Simulation summary

- low-density amorphous structure of InGaZnO4 at 5.53 grams per cubic centimetre, In atom (bonded to 6 O; 3.98 Å from the defect) at an O vacancy (charge 0; the missing O was bonded to 3 In and 1 Ga; nearest metals In at 1.7 Å, Ga at 1.8 Å, In at 2.4 Å, In at 2.6 Å and Zn at 3.3 Å): r2SCAN meta-GGA (remark: not checked against measurements; a learned potential made the glass; with the core hole its sign may differ) initial-state In 1s binding-energy shift (relative to its element's mean in the defect-free film) -0.24 eV, initial-state In 1s binding-energy shift (relative to the same atom without the defect) 0.01 eV